DFT results

DFT (PBEsol) run on NbMnFeAl in F-43m, (110) surface, 10.4 Å film finished: mean distance to the nearest neighbour = 2.500 Å, distance between the film's outermost nuclei = 8.504 Å, shortest distance between two atoms = 2.444 Å
r2SCAN meta-GGA run on CrB-type NbB in Cmcm, (100) surface, 4.9 Å film finished: mean distance to the nearest neighbour = 2.062 Å, distance between the film's outermost nuclei = 3.123 Å, shortest distance between two atoms = 1.765 Å
DFT (PBEsol) run on tetragonal V5MnFe4 (101) in P4/mmm, 11.1 Å film finished: mean distance to the nearest neighbour = 2.375 Å, distance between the film's outermost nuclei = 10.26 Å, shortest distance between two atoms = 2.241 Å
r2SCAN meta-GGA run on monoclinic Hf2PdSi2 (100) in C2/m, 17.9 Å film finished: mean distance to the nearest neighbour = 2.523 Å, distance between the film's outermost nuclei = 17.19 Å, shortest distance between two atoms = 2.333 Å
r2SCAN meta-GGA run on tetragonal Mg2NF (001) in I41/amd, 10.0 Å film finished: mean distance to the nearest neighbour = 2.100 Å, distance between the film's outermost nuclei = 8.051 Å, shortest distance between two atoms = 2.083 Å
r2SCAN+D3(BJ) run on monoclinic NbSn2PtS8 in P2/m, ultrathin sheet, 1 layer finished: mean distance to the nearest neighbour = 2.453 Å, height between the outermost atoms = 2.871 Å, lattice constant a = 6.309 Å, lattice constant b = 7.151 Å
HSE06 hybrid DFT run on RbNaMgO2 in C2/c, (001) surface, 9.3 Å film finished: mean distance to the nearest neighbour = 2.169 Å, distance between the film's outermost nuclei = 8.218 Å, shortest distance between two atoms = 1.848 Å
DFT (PBEsol) run on Cs2Se, slab cut parallel to the (010) plane, about 10 Å thick, with K for the outermost Cs finished: mean distance to the nearest neighbour = 3.329 Å, height between the outermost atoms = 6.818 Å, distance from a replaced site to the nearest atom of the rest of the film = 3.257 Å
HSE06+D3 run on monoclinic Ga3TeSeS in Cm, ultrathin sheet, 1 layer finished: mean distance to the nearest neighbour = 2.434 Å, height between the outermost atoms = 4.955 Å, lattice constant a = 3.816 Å, lattice constant b = 19.72 Å
DFT (PBEsol) run on cubic Cr (311) in Im-3m, 3.8 Å film (remark: doubtful) finished: mean distance to the nearest neighbour = 2.067 Å, distance between the film's outermost nuclei = 2.810 Å, shortest distance between two atoms = 2.015 Å
HSE06 hybrid DFT run on monoclinic Ba6PtS5 (010) in C2/m, 13.4 Å film finished: mean distance to the nearest neighbour = 3.070 Å, distance between the film's outermost nuclei = 11.08 Å, shortest distance between two atoms = 3.035 Å
r2SCAN meta-GGA run on cubic WMo2Cr (110) in F-43m, 6.5 Å film (remark: doubtful) finished: mean distance to the nearest neighbour = 2.628 Å, distance between the film's outermost nuclei = 4.341 Å, shortest distance between two atoms = 2.586 Å